First-principles data

formula; space group; system; theory; result
Zr3Cd2B4; R3m; (0001) surface; r²SCAN; surface energy per unit area 0.94 J/m2
NbFeMnCaN4; P-421m, tetragonal; -; r²SCAN; "G 70 GPa; Young's modulus 177 GPa"
ZrNi2O5; P-1, triclinic; -; r²SCAN+U; ΔE_f -1.81 eV/atom
Sb2F5; C2, monoclinic; -; r²SCAN+rVV10; density 4.95 g/cm^3